Computed values

1. CoGe2(110) (Cmce)/MgCl2(0001) (P-3m1) stack: r²SCAN+rVV10 shortest film–substrate distance 3.30 Å, interface dipole 0.424 eV
2. Al3Zn2Mg2Na3S10 (I-42d, tetragonal): r2SCAN meta-GGA total magnetic moment per atom 0.0 μB per atom